DFT results

The reaction B-O + H2 → B-H + H-O of one molecule with one B-O bond in B/P co-doped amorphous silica (3 B and 2 P per 14 Si, Si28B6P4O75 supercell) (at one 1.35 Å bond picked as typical, with the attacked B bonded to 3 O, and the leaving O to 1 B and 1 Si at an angle of 142° to the bond, with the molecule beside it, before it reacts) was studied in r2SCAN+rVV10 (remark: the glass is a bond-switching model), where its net Bader charge of the boron atom under attack equals 2.43 e, its Bader charge on the leaving O atom equals -1.62 e, its net Bader charge on the reacting molecule's attacking H equals 0.01 e and its AIM charge on the hydrogen atom being transferred equals 0.00 e.
Within B2GP-PLYP-D3(BJ)//ωB97X-D3(BJ), the gas-phase dissociative electron attachment e⁻ + SnFBr3 → SnBr3⁻ + F (remark: not checked against measurements) is found to have a reaction threshold energy from thermochemistry at 0 K of 0.42 eV.
Within transition-state theory on r2SCAN+rVV10, the reaction H* + H* → H2(g) (recombinative desorption) at two bonded surface atoms (Ga-H and N-H) on otherwise clean GaN(10-10), strained by +3.0% in its plane (1.40 nm² cell) (remark: this method missed its lab check on barriers) is found to have a log₁₀ of the first-order rate constant for barrier crossing at 700 °C, in s⁻¹ of 1.6, a log₁₀ of the first-order rate constant for barrier crossing at 900 °C, in s⁻¹ of 3.7 and a log₁₀ of the first-order rate constant for barrier crossing at 1100 °C, in s⁻¹ of 5.1.
Within r2SCAN + dilute-defect thermodynamics, antisite Ni on the Si sublattice in cubic nickel disilicide (Fm-3m) (remark: not checked against measurements; the real crystal may never be dilute in its defects) is found to have a low-temperature effective formation energy at exact stoichiometry of 1.31 eV.
Within r2SCAN, a Ga atom (bonded to 4 O; 3.66 Å from the defect) at interstitial H (charge -1; as H on metal; nearest metals Zn at 1.7 Å, Ga at 1.7 Å, Zn at 2.3 Å, Zn at 2.7 Å and Ga at 3.1 Å) in amorphous In-Ga-Zn oxide (In:Ga:Zn = 4:1:1) (remark: such values missed their lab check; a learned potential made the glass; usually not the lowest form at this charge) is found to have a quadrupole interaction constant C_Q of the ⁷¹Ga nucleus of -24.8 MHz and a ηQ of 0.33.
Within LAK on r2SCAN geometries, an O atom (bonded to 2 In and 2 Zn; 2.52 Å from the defect) at an O vacancy (charge 0; the missing O was bonded to 2 In and 2 Zn; nearest metals In at 1.6 Å, Zn at 1.8 Å, Zn at 2.1 Å, In at 2.3 Å and Ga at 3.7 Å) in a-InGaZnO (In:Ga:Zn = 5:1:6) (remark: such values missed their lab check; a learned potential made the glass) is found to have a C_Q (e²qQ/h) of ¹⁷O of -2.28 MHz.
Within HSE06 on r2SCAN geometries, a Ga atom (neighbours O at 1.81, 1.83, 1.87 and 1.90 Å; nearest metal Zn at 3.04 Å; 4.14 Å from the defect) at an O vacancy (charge +1; the missing O was bonded to 1 In, 1 Ga and 1 Zn; nearest metals Ga at 1.7 Å, Zn at 2.0 Å, In at 2.5 Å, Ga at 3.1 Å and In at 3.4 Å) in a-InGaZnO (In:Ga:Zn = 1:3:2) (remark: not checked against measurements; a learned potential made the glass; this method's Ga and In couplings were 30 to 70% too small in two measured radicals; the isotropic part lacks core polarization; this form is never the stable one in HSE06) is found to have an isotropic component of the ⁶⁹Ga hyperfine coupling tensor of 50.7 MHz, a ⁶⁹Ga hyperfine tensor eigenvalue closest to zero of 46.8 MHz, a principal value of A(⁶⁹Ga) with the second-largest magnitude of 47.0 MHz and a largest-magnitude principal component of the gallium-69 hyperfine interaction of 58.2 MHz.
Within r2SCAN+rVV10//rev-vdW-DF2, F/β-Mo2N(001) (atomic adlayer, Mo/N-terminated substrate) (1.08 nm² cell) (remark: not checked against measurements) is found to have an adlayer formation energy per adsorbate at 0.9/nm², with gas-phase F2 as the reference state of -4.43 eV, an adlayer formation energy per adsorbate at 3.7/nm², with gas-phase F2 as the reference state of -4.40 eV, an adlayer formation energy per adsorbate at 5.6/nm², with gas-phase F2 as the reference state of -4.37 eV, an adlayer formation energy per adsorbate at 9.3/nm², with gas-phase F2 as the reference state of -4.17 eV, an adlayer formation energy per adsorbate at 11.1/nm², with gas-phase F2 as the reference state of -4.12 eV and an adlayer formation energy per adsorbate at 13.0/nm², with gas-phase F2 as the reference state of -3.91 eV.
Within scalar-relativistic CCSD(T), the Ar + Hf system (two neutral atoms in free space) (lowest electronic state found, relative to the separate atoms) (remark: not checked against measurements; lacks spin-orbit coupling, which matters here) is found to have a V(r = 1 Å) of 141.3 eV, a V(r = 1.1 Å) of 94.67 eV, a V(r = 1.2 Å) of 63.60 eV, a V(r = 1.3 Å) of 43.64 eV, a V(r = 1.4 Å) of 30.27 eV and a V(r = 1.5 Å) of 21.10 eV.
Within r2SCAN ΔSCF on HSE06 geometries, an O atom (bonded to 3 Al at 1.77 to 2.01 Å; 4.1 Å from the defect's centre; 4.1 Å into the amorphous Al2O3 from the interface) at an O vacancy (charge +2; 5.2 Å into the amorphous Al2O3 from the interface) in a stack of amorphous Al2O3 on amorphous InGa3Zn2O8 (remark: atoms' shifts narrowly missed their lab check; one small model of the interface; includes this model's interface dipole) is found to have an O 1s chemical shift from the average binding energy in the bulk-like region of the amorphous InGa3Zn2O8 in the absence of the defect of 0.69 eV.
Within CCSD(T)//ωB97X-D3(BJ), the process e⁻ + NHCl2 → NCl2⁻ + H (DEA, gas phase, product anion as loosely associated fragments) (remark: not checked against measurements) is found to have a reaction threshold energy from thermochemistry at 0 K of 1.26 eV.
Within LAK on r2SCAN geometries, an O atom (bonded to 4 Zn at 1.95 to 2.04 Å) (the higher in coupling of 2 such) in In-Zn-O in the amorphous phase (In:Zn at. ratio 1:5) (defect-free, quenched sample 1) (remark: such values missed their lab check; a learned potential made the glass) is found to have a C_Q (e²qQ/h) of ¹⁷O of 2.57 MHz.
Within r2SCAN, a Ga atom (bonded to 4 O; 3.33 Å from the defect) at interstitial H (charge -1; as a hydroxyl; nearest metals Zn at 2.4 Å, Zn at 2.5 Å, Zn at 2.6 Å, In at 3.1 Å and Ga at 3.3 Å) in amorphous InGaZnO4 with a low mass density of 5.24 g cm⁻³ (remark: not checked against measurements; a learned potential made the glass; metals trap two of the electrons, and in HSE06 such forms are almost never as stable as charge +1; includes a lasting rearrangement of the glass; without the cell's charged background, about 0.2 eV higher per unit of positive charge; with the core hole its sign may differ) is found to have an initial-state Ga 1s core-level binding energy shift relative to the Ga average in the defect-free film of -0.29 eV and a change in the atom's initial-state Ga 1s binding energy on introducing the defect of 0.34 eV.
the gas-phase reaction [Mg(iBu)2]2 → 2 Mg(iBu)2 was studied in PBE0-D3(BJ) (remark: not checked against measurements), where its ΔH_diss at 298 K equals 113.1 kJ mol⁻¹ and its ΔS_rxn at 298 K and 1 bar equals 197 J/(mol K).
Ni replacing C in 4H-carborundum (4H polytype, quasi-cubic (k) C site, charge +2, Ni relaxed off the site, like an interstitial beside a vacancy) was studied in PBEsol (remark: from a small supercell, whose images affect the defect strongly), where its interatomic distance from Ni to its 3rd nearest Si among the neighbours of Ni and of its original site equals 2.14 angstrom, its Ni–Si stretching force constant for the 3rd nearest Si among the neighbors of Ni and of its initial site equals 9.2 eV/Å², its nickel–silicon separation for the 4th closest Si in the combined coordination environment of Ni and its unrelaxed site equals 3.38 angstrom and its radial force constant for the 4th shortest Ni–Si contact (counting Si atoms neighbouring Ni or its unrelaxed site) equals -1.4 eV/Å².
the transition state of the gas-phase reaction Mo(cyclo[CH2CHCHCHCHCHCH])(CO)2 + SiH3NHSiH3 → MoH(cyclo[CH2CHCHCHCHCHCH])(N(SiH3)2)(CO)2 (singlet path; second reactant: a molecular model of an imide bridge; surface modeled: silicon nitride) was studied in ωB97X-D3(BJ), where its H-N distance (breaking bond) equals 1.59 angstrom, its H-N Mayer bond order (breaking bond) equals 0.14, its interatomic distance R(Mo-H) of the incipient bond equals 1.67 angstrom, its Mo–H Mayer bond order (forming bond) equals 0.63, its interatomic distance R(Mo-N) of the incipient bond equals 2.23 angstrom and its Mo–N Mayer bond order (forming bond) equals 0.44.